Computed values

DFT (r2SCAN) gives CdAu2SiS3Se [Cm, #8] a hole effective mass (harmonic mean over directions) of 0.433 m_0 and a 50th-percentile optical transition energy of 5.057 eV.

DFT-PBEsol gives SnMnS3 [P21/m] a formation energy per atom of -0.46 eV/atom.

GLLB-SC predicts that Ga7InSe5S3 [P3m1, #156] has a calculated band gap of 1.94 eV.

G0W0+BSE predicts that cubic AlK3F6 (initially in the Fm-3m phase) has an EB of the lowest-lying direct exciton of 1.740 eV and a n at 589 nm including e–h interaction of 1.394. In experiments on AlK3F6 (I41/a), the refractive index is 1.377 (at 589 nm).